Simulation summary

## amorphous InGaZnO4 (cooled at 270 K/ps), O atom (bonded to 1 In, 1 Ga and 2 Zn; to 2 In and 2 Zn without the defect; 3.78 Å from the defect) at an O vacancy holding one H (charge -1; as H on metal; the missing O was bonded to 1 In, 1 Ga and 2 Zn; nearest metals Zn at 1.7 Å, Zn at 1.8 Å, Ga at 1.8 Å, In at 2.6 Å and Zn at 3.3 Å)
DFT-r2SCAN results
remark: not checked against measurements; a learned potential made the glass; it may ionize in a larger cell; metals trap two of the electrons, and in HSE06 such forms are almost never as stable as charge +1; without the cell's charged background, about 0.2 eV higher per unit of positive charge; with the core hole its sign may differ
initial-state O 1s binding-energy shift (relative to its element's mean in the defect-free film): -0.09 eV
initial-state O 1s binding-energy shift (relative to the same atom without the defect): 0.18 eV